tantalum trisulfide [P2$_{1}$/m, #11], nonmagnetic calculation by r2SCAN meta-GGA → theoretical density 5.88 g/cm3, E$_{coh}$ per atom 5.14 eV/atom; vs experimental value: TaS3 (phase not stated): density 5.959 g/cm³ (x-ray)
PtAlCrSe4 [P2/m] by r²SCAN+rVV10 → E$_{form}$ -0.7 eV/atom
BiI$_{2}$F [P$\bar{3}$m1, #164] by r²SCAN+rVV10 → G-modulus 18 GPa, Young's modulus of elasticity 47 GPa
Sn$_{2}$MoO$_{4}$ [P4$_{2}$/m, #84] by HSE06+D3 → E$_{form}$ -1.5 eV/atom
Sc$_{2}$WOs$_{4}$IrB$_{2}$ [P4/mbm, #127] by r2SCAN meta-GGA → theoretical density 15.21 g/cm3, energy relative to the most stable decomposition products 20 meV per atom, E$_{coh}$ per atom 7.35 eV/atom, density of states at the Fermi level 0.40 per eV per atom
Ba2GeO3 [P21/c] by r2SCAN meta-GGA → theoretical density 5.51 g/cm3, energy relative to the most stable decomposition products 58 meV per atom, E$_{coh}$ per atom 5.22 eV/atom
Ca2SnI3 [P-3m1] by r²SCAN+rVV10 → atomic volume 38 Å³ per atom
iron(II) oxide [P4$_{2}$/mmc, #131] by a study of an altermagnet's splitting in HSE06 (with r²SCAN+U's k-mesh correction) (remark: from a coarse k-mesh) → mean AM spin splitting at the HSE06 level 0.904 eV